Relaxed structures from a DFT study of Au on Al's site at the Al core of the 30° Shockley partial in AlSb (F-43m)

They can include metastable forms and reference structures, such as a clean host or a free molecule. Learned potentials proposed many of the starting structures, and made any amorphous part.

The defect in the dipole's cell (Al287AuSb288), relaxed in r2SCAN:
576
Lattice="23.3494 -21.4254 1.0394 22.1577 21.4254 -0.9375 0 0 17.4789" pbc="T T T"
Sb 13.616 10.252 -0.392
Al 16.157 11.135 -0.257
Al 31.292 11.136 -0.337
Sb 18.732 6.687 -0.205
Sb 26.31 6.665 -0.177
Al 28.826 7.55 -0.24
Al 21.262 7.565 -0.172
Sb 21.23 10.239 -0.188
Sb 28.789 10.222 -0.246
Al 23.755 11.123 -0.187
Sb 16.182 13.817 -0.23
Al 18.722 14.702 -0.157
Al 26.271 14.688 -0.185
Sb 23.871 3.103 -0.084
Al 18.801 4.015 -0.132
Al 26.385 3.992 -0.114
Sb 23.754 13.799 -0.15
Sb 18.791 17.379 -0.067
Sb 26.297 17.365 -0.102
Al 21.329 18.288 -0.043
Sb 14.118 -0.487 0.137
Sb 21.484 -0.447 0.07
Al 23.999 0.43 0.052
Al 16.572 0.461 0.053
Al 21.639 -3.117 0.2
Al 14.14 -3.169 0.298
Al 29.255 -3.143 0.269
Sb 24.182 -7.576 0.407
Sb 31.908 -7.565 0.439
Sb 34.462 -3.91 0.423
Al 11.682 -6.87 0.493
Al 34.44 -6.614 0.534
Sb 11.71 -4.24 0.503
Sb 9.133 -7.634 0.636
Al 6.643 -3.152 0.766
Al 37.024 -3.06 0.908
Sb 6.699 -0.459 0.928
Al 4.25 0.485 1.037
Sb 44.902 -0.455 1.155
Al 42.407 0.464 1.219
Sb 4.616 3.141 1.313
Sb 37.196 -0.397 1.357
Al 7.184 4.011 1.394
Sb 7.248 6.689 1.499
Al 37.586 4.087 1.604
Sb 37.634 6.75 1.639
Al 9.797 7.549 1.709
Sb 12.443 3.075 1.829
Sb 35.078 3.262 1.804
Al 32.588 7.616 1.798
Sb 32.566 10.276 1.824
Al 12.351 11.175 1.77
Sb 14.914 6.686 1.875
Sb 30.096 6.675 1.936
Sb 17.431 10.25 1.941
Al 27.53 11.112 1.947
Sb 10.438 -0.671 1.993
Al 14.97 4.008 1.958
Al 30.161 3.999 2.005
Sb 22.527 6.672 2.021
Al 17.45 7.573 1.966
Al 25.049 7.555 2.008
Sb 25.012 10.229 1.994
Al 19.964 11.132 1.994
Sb 19.977 13.81 2.031
Sb 27.519 13.784 1.981
Al 22.504 14.701 2.045
Sb 32.742 -0.451 2.126
Sb 20.076 3.119 2.077
Sb 27.654 3.106 2.074
Al 22.6 3.999 2.089
Sb 22.558 17.378 2.135
Al 25.081 18.285 2.11
Sb 25.303 -0.456 2.233
Al 27.814 0.433 2.193
Al 22.93 -17.348 2.33
Sb 17.728 -0.445 2.299
Al 12.822 0.448 2.254
Al 20.235 0.451 2.257
Sb 20.414 -18.276 2.378
Sb 23.016 -14.661 2.397
Al 25.549 -13.756 2.406
Al 20.537 -10.216 2.415
Sb 22.911 -3.953 2.417
Al 17.873 -3.117 2.41
Al 25.45 -3.127 2.404
Al 17.991 -13.789 2.48
Sb 18.003 -11.119 2.501
Sb 25.659 -11.075 2.469
Sb 28.086 -7.588 2.538
Sb 20.457 -7.547 2.474
Al 15.415 -6.705 2.545
Al 22.959 -6.612 2.528
Sb 15.374 -4.029 2.498
Sb 30.566 -4.009 2.495
Al 33.093 -3.074 2.54
Al 28.168 -10.267 2.596
Al 30.613 -6.685 2.603
Al 10.399 -3.286 2.615
Al 35.059 0.723 2.615
Sb 33.176 -11.179 2.704
Al 12.934 -10.29 2.665
Sb 12.917 -7.627 2.704
Sb 35.716 -7.553 2.75
Al 7.871 -6.758 2.835
Sb 7.884 -4.093 2.9
Al 38.265 -6.694 2.983
Al 8.165 0.456 2.998
Sb 38.325 -4.014 3.068
Al 40.888 -3.133 3.163
Sb 3.078 -0.456 3.229
Al 0.589 0.475 3.286
Sb 41.156 -0.462 3.384
Al 38.658 0.409 3.493
Sb 8.507 3.08 3.563
Sb 38.81 3.111 3.739
Al 36.375 7.612 3.846
Al 11.082 3.912 3.947
Sb 11.081 6.616 3.923
Al 33.872 4.179 4.001
Sb 33.835 6.819 3.988
Al 13.614 7.557 4.036
Sb 13.616 10.252 3.982
Al 31.307 11.136 4.029
Al 28.834 7.564 4.125
Sb 28.796 10.237 4.121
Al 16.154 11.142 4.115
Sb 16.172 13.826 4.144
Sb 16.257 3.117 4.185
Sb 31.429 3.108 4.177
Al 18.792 4.005 4.244
Sb 18.725 6.68 4.166
Sb 26.32 6.671 4.189
Al 21.256 7.562 4.199
Sb 21.23 10.238 4.18
Al 23.755 11.126 4.183
Sb 23.764 13.804 4.218
Al 18.712 14.706 4.218
Al 26.285 14.695 4.182
Al 31.524 0.412 4.337
Sb 23.876 3.11 4.283
Al 26.388 3.997 4.253
Sb 18.771 17.383 4.313
Sb 26.34 17.376 4.262
Al 21.307 18.289 4.331
Sb 29.023 -0.459 4.423
Sb 21.529 -0.43 4.44
Al 24.04 0.44 4.41
Sb 24.165 -18.268 4.512
Al 26.702 -17.366 4.533
Al 16.407 0.453 4.452
Al 19.153 -17.384 4.58
Sb 19.229 -14.704 4.65
Sb 26.786 -14.684 4.613
Al 21.748 -13.797 4.597
Sb 21.783 -11.12 4.609
Al 24.317 -10.23 4.624
Sb 19.143 -4.008 4.595
Sb 26.733 -4.019 4.61
Al 21.645 -3.094 4.592
Al 29.258 -3.121 4.646
Sb 13.878 -0.469 4.564
Al 29.334 -13.826 4.717
Al 16.735 -10.25 4.705
Sb 16.69 -7.581 4.716
Sb 24.257 -7.557 4.679
Al 19.197 -6.68 4.661
Al 26.791 -6.693 4.699
Al 14.097 -3.139 4.673
Sb 14.225 -11.158 4.81
Sb 29.42 -11.148 4.788
Sb 31.925 -7.555 4.811
Sb 34.485 -3.903 4.789
Al 31.942 -10.25 4.881
Al 11.623 -6.697 4.87
Al 34.456 -6.608 4.902
Sb 11.589 -4 4.887
Sb 9.127 -7.621 5.004
Al 6.706 -3.156 5.13
Sb 6.974 -0.473 5.237
Al 35.118 0.719 5.233
Al 37.068 -3.093 5.258
Al 4.446 0.461 5.364
Sb 44.823 -0.452 5.547
Al 42.324 0.459 5.627
Sb 37.436 -0.467 5.706
Sb 4.638 3.137 5.662
Al 7.2 4 5.744
Al 37.609 4.085 5.945
Sb 7.258 6.68 5.859
Sb 37.636 6.747 6.011
Sb 35.12 3.237 6.13
Al 9.804 7.547 6.073
Al 12.359 11.177 6.148
Sb 12.404 3.049 6.221
Sb 14.903 6.668 6.249
Al 32.582 7.627 6.199
Sb 32.568 10.285 6.204
Al 14.948 3.985 6.337
Al 30.149 4.006 6.343
Sb 30.09 6.682 6.305
Al 17.441 7.563 6.336
Sb 17.427 10.243 6.309
Al 27.527 11.108 6.317
Sb 20.081 3.125 6.449
Sb 27.645 3.107 6.445
Sb 22.53 6.673 6.389
Al 25.051 7.555 6.374
Sb 25.01 10.227 6.363
Al 19.962 11.127 6.363
Sb 19.979 13.805 6.396
Sb 27.512 13.779 6.356
Al 22.507 14.699 6.41
Sb 32.965 -0.391 6.479
Al 22.605 4 6.458
Sb 22.566 17.376 6.492
Al 25.09 18.285 6.462
Sb 25.27 -0.462 6.625
Sb 17.758 -0.45 6.602
Al 27.77 0.434 6.593
Al 20.255 0.459 6.599
Al 22.911 -17.375 6.711
Sb 20.388 -18.287 6.753
Sb 22.991 -14.699 6.783
Al 25.519 -13.802 6.801
Sb 25.554 -11.126 6.848
Al 20.514 -10.242 6.81
Sb 20.468 -7.569 6.841
Sb 15.375 -4.036 6.84
Sb 22.922 -4.01 6.777
Al 17.874 -3.121 6.766
Al 25.445 -3.131 6.775
Al 12.667 0.43 6.806
Al 17.987 -13.796 6.85
Sb 17.993 -11.126 6.882
Al 28.09 -10.251 6.926
Sb 28.085 -7.571 6.897
Al 15.421 -6.71 6.902
Al 22.989 -6.684 6.86
Sb 30.591 -3.989 6.859
Al 33.123 -3.041 6.899
Al 12.939 -10.293 6.994
Sb 12.92 -7.632 6.998
Al 30.62 -6.672 6.968
Sb 33.19 -11.182 7.088
Sb 35.714 -7.551 7.126
Al 7.864 -6.77 7.212
Al 10.372 -3.281 7.189
Sb 7.862 -4.109 7.304
Al 38.259 -6.691 7.367
Sb 38.305 -4.01 7.468
Al 40.866 -3.128 7.548
Sb 3.125 -0.455 7.515
Al 0.628 0.463 7.603
Al 8.005 0.482 7.553
Sb 10.372 -0.665 7.806
Sb 41.06 -0.452 7.809
Al 38.555 0.477 7.956
Sb 8.469 3.108 7.952
Sb 38.788 3.151 8.125
Al 36.364 7.616 8.213
Al 11.06 3.926 8.328
Al 33.868 4.056 8.344
Sb 11.074 6.624 8.296
Sb 33.855 6.727 8.346
Al 13.611 7.558 8.407
Sb 13.619 10.252 8.357
Al 31.289 11.136 8.397
Sb 31.392 3.131 8.535
Sb 18.732 6.69 8.536
Al 28.825 7.551 8.499
Sb 28.786 10.223 8.491
Al 16.158 11.136 8.487
Sb 16.18 13.817 8.511
Al 31.604 0.467 8.62
Sb 16.277 3.119 8.551
Al 18.801 4.019 8.613
Al 26.385 3.994 8.626
Sb 26.31 6.667 8.562
Al 21.262 7.566 8.568
Sb 21.23 10.24 8.551
Al 23.755 11.124 8.553
Sb 23.753 13.8 8.589
Al 18.72 14.701 8.584
Al 26.271 14.688 8.554
Sb 26.297 17.363 8.635
Sb 23.871 3.104 8.656
Sb 18.789 17.378 8.672
Al 21.328 18.284 8.696
Sb 21.487 -0.454 8.816
Sb 29.096 -0.454 8.756
Al 23.999 0.432 8.793
Al 16.571 0.463 8.793
Sb 24.175 -18.285 8.876
Al 26.712 -17.385 8.893
Al 21.646 -3.126 8.949
Sb 14.117 -0.486 8.877
Al 19.148 -17.389 8.961
Sb 19.216 -14.711 9.027
Sb 26.787 -14.709 8.979
Al 21.735 -13.816 8.981
Sb 21.756 -11.14 9.003
Al 24.282 -10.255 9.041
Sb 24.263 -7.579 9.05
Al 19.194 -6.688 9.024
Sb 19.13 -4.013 8.962
Sb 26.739 -4.019 8.976
Al 14.137 -3.168 9.037
Al 29.268 -3.121 9.008
Al 29.33 -13.836 9.074
Sb 29.36 -11.151 9.123
Al 16.711 -10.254 9.074
Sb 16.678 -7.581 9.086
Al 26.792 -6.696 9.068
Sb 14.193 -11.139 9.179
Al 31.9 -10.257 9.236
Sb 31.909 -7.562 9.182
Al 11.679 -6.87 9.231
Sb 11.709 -4.24 9.242
Sb 34.462 -3.911 9.165
Al 34.441 -6.615 9.276
Sb 9.13 -7.634 9.373
Al 6.644 -3.157 9.505
Al 37.024 -3.064 9.65
Sb 6.702 -0.466 9.666
Al 4.253 0.473 9.768
Sb 44.901 -0.462 9.892
Al 42.402 0.449 9.961
Sb 4.619 3.124 10.031
Sb 37.192 -0.404 10.097
Al 7.182 4.006 10.129
Sb 7.248 6.686 10.231
Al 37.577 4.077 10.345
Sb 37.618 6.739 10.381
Al 9.796 7.546 10.445
Sb 35.071 3.252 10.544
Al 32.585 7.614 10.536
Al 12.341 11.173 10.514
Sb 12.443 3.073 10.568
Sb 14.915 6.685 10.615
Sb 32.558 10.275 10.557
Sb 10.438 -0.672 10.731
Al 14.97 4.008 10.698
Al 30.157 3.997 10.744
Sb 30.093 6.673 10.675
Al 17.45 7.574 10.707
Al 25.049 7.555 10.748
Sb 25.012 10.228 10.734
Sb 17.433 10.251 10.683
Al 19.966 11.132 10.735
Al 27.53 11.111 10.686
Sb 27.518 13.783 10.721
Sb 20.077 3.115 10.818
Sb 27.652 3.101 10.814
Al 22.599 3.997 10.829
Sb 22.527 6.671 10.761
Sb 19.977 13.809 10.771
Al 22.505 14.7 10.786
Al 25.083 18.281 10.849
Sb 32.736 -0.459 10.864
Al 27.81 0.428 10.931
Sb 22.559 17.376 10.875
Sb 25.299 -0.467 10.973
Sb 17.728 -0.446 11.037
Al 12.821 0.447 10.994
Al 20.237 0.446 10.998
Sb 20.402 -18.297 11.12
Al 22.922 -17.39 11.079
Sb 22.927 -4.029 11.142
Al 17.872 -3.118 11.143
Al 25.447 -3.139 11.142
Sb 22.992 -14.716 11.156
Al 17.971 -13.806 11.225
Al 25.522 -13.83 11.174
Sb 25.538 -11.154 11.24
Sb 17.97 -11.135 11.248
Al 20.488 -10.25 11.188
Sb 20.465 -7.577 11.206
Al 22.991 -6.707 11.238
Sb 15.372 -4.029 11.235
Sb 30.559 -4.018 11.235
Al 28.07 -10.27 11.297
Sb 28.062 -7.591 11.272
Al 15.412 -6.704 11.279
Al 30.595 -6.696 11.342
Al 33.086 -3.082 11.281
Sb 33.162 -11.182 11.448
Al 12.922 -10.291 11.39
Sb 12.914 -7.628 11.44
Al 10.397 -3.287 11.354
Al 35.053 0.713 11.355
Sb 35.709 -7.556 11.494
Al 7.871 -6.761 11.574
Sb 7.884 -4.097 11.64
Al 38.26 -6.699 11.726
Al 8.164 0.453 11.736
Sb 38.321 -4.019 11.811
Al 40.885 -3.142 11.905
Sb 3.084 -0.463 11.967
Al 0.589 0.454 12.027
Sb 41.151 -0.472 12.127
Al 38.652 0.399 12.233
Sb 8.505 3.078 12.299
Sb 38.801 3.099 12.479
Al 36.364 7.606 12.586
Al 11.08 3.911 12.685
Al 33.867 4.17 12.741
Sb 11.08 6.614 12.661
Sb 33.826 6.81 12.728
Sb 13.615 10.25 12.72
Al 13.613 7.555 12.775
Al 31.307 11.135 12.768
Sb 16.257 3.115 12.924
Sb 31.423 3.099 12.916
Sb 18.726 6.679 12.906
Sb 26.319 6.667 12.93
Al 21.257 7.561 12.939
Al 28.833 7.562 12.865
Sb 21.232 10.237 12.921
Sb 28.795 10.235 12.861
Al 16.153 11.141 12.855
Al 23.758 11.126 12.923
Sb 16.171 13.824 12.884
Al 26.287 14.695 12.924
Sb 23.874 3.102 13.023
Al 18.792 4.004 12.982
Al 26.386 3.992 12.993
Sb 23.765 13.803 12.958
Al 18.712 14.702 12.959
Sb 26.341 17.375 13.004
Al 24.038 0.43 13.149
Al 31.515 0.402 13.074
Sb 18.771 17.379 13.055
Al 21.307 18.283 13.073
Sb 21.534 -0.46 13.172
Sb 29.015 -0.472 13.161
Al 16.406 0.452 13.189
Sb 24.168 -18.296 13.257
Al 19.144 -17.401 13.321
Al 26.714 -17.422 13.264
Sb 26.809 -14.76 13.327
Al 21.728 -13.827 13.349
Sb 19.141 -4.011 13.325
Al 21.658 -3.135 13.315
Sb 13.877 -0.469 13.303
Sb 19.21 -14.723 13.392
Al 29.329 -13.835 13.445
Sb 21.728 -11.151 13.372
Al 16.685 -10.251 13.428
Sb 16.684 -7.582 13.447
Sb 24.245 -7.616 13.444
Al 19.193 -6.681 13.382
Al 26.769 -6.721 13.449
Sb 26.721 -4.043 13.351
Al 14.095 -3.139 13.411
Al 29.245 -3.136 13.385
Sb 14.189 -11.164 13.543
Sb 29.342 -11.153 13.499
Al 24.264 -10.301 13.455
Sb 34.477 -3.912 13.53
Al 31.888 -10.26 13.609
Sb 31.9 -7.565 13.555
Al 11.621 -6.698 13.608
Al 34.438 -6.618 13.644
Sb 11.588 -4.001 13.626
Sb 9.127 -7.622 13.744
Al 6.709 -3.16 13.871
Al 37.062 -3.099 14
Sb 6.98 -0.478 13.977
Al 35.112 0.708 13.972
Al 4.45 0.449 14.108
Sb 44.822 -0.46 14.291
Al 42.322 0.45 14.367
Sb 4.645 3.12 14.408
Sb 37.433 -0.472 14.45
Al 7.2 3.999 14.48
Sb 7.257 6.68 14.591
Al 37.603 4.076 14.685
Sb 37.624 6.737 14.751
Al 9.801 7.546 14.808
Sb 35.113 3.226 14.871
Al 32.579 7.624 14.94
Sb 32.562 10.282 14.946
Al 12.347 11.175 14.878
Sb 12.402 3.048 14.961
Sb 14.902 6.666 14.988
Sb 30.087 6.676 15.045
Sb 17.428 10.241 15.047
Al 14.947 3.983 15.076
Al 30.146 3.999 15.082
Sb 22.53 6.671 15.128
Al 17.441 7.561 15.075
Al 25.051 7.553 15.114
Sb 25.012 10.226 15.103
Al 19.963 11.126 15.102
Al 27.53 11.107 15.058
Sb 19.98 13.803 15.136
Sb 27.514 13.778 15.098
Sb 32.956 -0.403 15.216
Sb 20.082 3.118 15.182
Sb 27.641 3.097 15.185
Al 22.604 3.998 15.196
Al 22.508 14.698 15.15
Sb 22.567 17.376 15.234
Al 25.09 18.287 15.204
Sb 17.758 -0.452 15.338
Al 20.258 0.449 15.326
Al 27.764 0.422 15.332
Sb 25.264 -0.479 15.365
Sb 20.385 -18.297 15.494
Al 22.908 -17.396 15.45
Sb 22.998 -14.724 15.517
Al 25.548 -13.893 15.503
Al 20.41 -10.237 15.516
Sb 22.915 -4.041 15.52
Al 25.434 -3.154 15.516
Al 17.875 -3.123 15.5
Al 12.666 0.43 15.546
Al 17.974 -13.805 15.59
Sb 25.517 -11.263 15.621
Sb 17.913 -11.138 15.606
Sb 20.438 -7.566 15.57
Al 15.419 -6.71 15.637
Al 22.973 -6.733 15.634
Sb 15.375 -4.037 15.577
Sb 30.575 -4.009 15.599
Al 33.11 -3.054 15.638
Al 12.93 -10.294 15.737
Al 28.03 -10.302 15.689
Sb 12.919 -7.632 15.736
Sb 28.041 -7.613 15.653
Al 30.584 -6.697 15.715
Sb 33.174 -11.183 15.807
Sb 35.709 -7.553 15.863
Al 10.373 -3.282 15.929
Al 7.866 -6.771 15.954
Sb 7.863 -4.11 16.047
Al 38.256 -6.693 16.106
Sb 38.305 -4.012 16.208
Al 40.865 -3.129 16.289
Sb 3.126 -0.454 16.261
Al 0.628 0.465 16.345
Al 8.005 0.484 16.293
Sb 10.371 -0.665 16.547
Sb 41.062 -0.451 16.553
Al 38.559 0.481 16.695
Sb 8.467 3.112 16.692
Sb 38.797 3.16 16.864
Sb 11.07 6.626 17.035
Al 36.363 7.614 16.955
Al 11.058 3.927 17.068
Al 33.866 4.051 17.083
Sb 33.852 6.723 17.087
Al 13.608 7.558 17.145
Sb 16.277 3.117 17.29
Sb 31.388 3.122 17.275
Al 31.6 0.455 17.359
Sb 29.086 -0.47 17.496
Sb 24.18 -18.283 17.62
Al 26.721 -17.393 17.639
Sb 21.725 -11.064 17.64
Al 19.159 -17.372 17.697
Sb 26.799 -14.72 17.721
Al 21.772 -13.755 17.69
Sb 26.717 -4.052 17.72
Sb 19.125 -4.007 17.701
Sb 19.24 -14.683 17.758
Al 29.338 -13.841 17.813
Al 16.7 -10.25 17.824
Au 24.286 -10.261 17.788
Sb 16.671 -7.578 17.826
Al 26.747 -6.754 17.835
Al 19.185 -6.681 17.763
Sb 29.375 -11.157 17.858
Sb 14.185 -11.14 17.926
Al 31.908 -10.261 17.969
